First-principles data

When AgCoRuF₆ in P3̄1c is calculated with hybrid DFT (HSE06), the computed min. direct gap is 2.71 eV.